Computed values

Task: estimate the r²SCAN result for the (111) face of tetragonal LaPdSiN in P4/nmm, no. 129 (Si-terminated, with LaN beneath).
Answer: mean tensile surface stress (τ$_{11}$ + τ$_{22}$)/2 1.2 N/m

Q: What does r2SCAN with HSE06 band edges give for S on F's site in Na4AgF5 in Immm (site 2d at 0.5 0 0.5) (remark: further charges may be stable)?
A: The (0/-) thermodynamic transition level above the valence band edge is 1.96 eV and the (0/-) thermodynamic transition level below the conduction band edge is 1.72 eV.

Q: What does r²SCAN give for Ca on Y's site next to a vacancy of O in cubic Y2O3 in Ia-3?
A: The pair binding energy for (Ca$_{\mathrm{Y}}$-v$_{\mathrm{O}}$)$^{+}$ formed from Ca$_{\mathrm{Y}}^{-}$ + v$_{\mathrm{O}}^{2+}$ (> 0 is attractive) is 0.95 eV, the pair binding energy for (Ca$_{\mathrm{Y}}$-v$_{\mathrm{O}}$)$^{0}$ formed from Ca$_{\mathrm{Y}}^{-}$ + v$_{\mathrm{O}}^{+}$ (> 0 is attractive) is 0.52 eV and the pair binding energy for (Ca$_{\mathrm{Y}}$-v$_{\mathrm{O}}$)$^{-}$ formed from Ca$_{\mathrm{Y}}^{-}$ + v$_{\mathrm{O}}^{0}$ (> 0 is attractive) is 0.09 eV.

Task: estimate the r²SCAN result for the F$_{\mathrm{i}}$–P$_{\mathrm{C}}$ pair in 4H-SiC (remark: P_C–F_i(+2) is lower with its parts further apart).
Answer: pair binding energy for (P$_{\mathrm{C}}$-F$_{\mathrm{i}}$)$^{2+}$ formed from P$_{\mathrm{C}}^{+}$ + F$_{\mathrm{i}}^{+}$ (> 0 is attractive) -0.07 eV

Q: What does r²SCAN give for the (10$\bar{1}$0) face of trigonal Mo$_3$MnGa$_2$C$_2$ in P3m1, no. 156 (terminated by Ga (out of Mo$_2$Ga), with MoMn (out of MoMnGa) and 2 C beneath and, on the other side, terminated by Ga (out of MoMnGa), with 2 Mo (out of Mo$_2$Ga) and 2 C beneath)?
A: The mean surface excess energy per unit area is 1.63 J m-2 and the isotropic part of the mean tensile surface stress is 2.0 N/m.

Q: What does r²SCAN give for the (10$\bar{1}$2) face of hexagonal GdZnGa in P6$_3$/mmc, no. 194 (ZnGa-terminated, with 2 Gd beneath)?
A: The outward relaxation of surface Zn atoms relative to the slab center is -0.32 Å and the outward relaxation of surface Ga atoms relative to the slab center is -0.23 Å.

Q: What does r²SCAN give for the (101) face of tetragonal Sr$_3$SiO$_5$ in P4/ncc, no. 130 (terminated by a half layer of O, with O beneath, from the bulk band edges)?
A: The EA is 0.41 eV.

Q: What does r2SCAN with HSE06 band edges give for Li$_{\mathrm{Zn}}$ in tetragonal MgHgZn$_2$S$_4$ in I$\bar{4}$2m, no. 121 (under the most favorable growth conditions for the defect)?
A: The formation energy (charge +1, Fermi level at VBM) is 0.91 eV, the formation energy (charge 0, Fermi level at VBM) is 1.16 eV and the formation energy (charge -1, Fermi level at VBM) is 1.49 eV.

Task: estimate the r2SCAN with HSE06 band edges result for Va$_{\mathrm{Cu}}$ in cubic Cu$_3$VSe$_4$ in P$\bar{4}$3m, no. 215.
Answer: (0/-) thermodynamic transition level above the valence band edge 0.16 eV and (0/-) thermodynamic transition level below the conduction band edge 1.57 eV

Task: estimate the r²SCAN result for the (110) face of cubic MoAl$_{12}$ in Im$\bar{3}$, no. 204 (terminated by 2 Al, with 2 Al and Al beneath).
Answer: work function φ 4.06 eV

Q: What does r²SCAN give for the (0001) face of hexagonal CaZnGe in P$\bar{6}$m2, no. 187 (terminated by a half layer of Ca, with ZnGe beneath)?
A: The mean tensile surface stress (τ$_{11}$ + τ$_{22}$)/2 is -1.1 N/m.

Task: estimate the r2SCAN+rVV10 with HSE06 band edges result for neodymium at the tin position in monoclinic SnTiO3 in #11 (remark: further charges may be stable).
Answer: emission bandwidth at 300 K for hole capture by a center of charge 0 0.59 eV